Na2AgAsS4 (space group I-4), (1 0 0)-oriented surface, 3.5 Å slab; hybrid DFT (HSE06); surface energy: 0.2 J/m²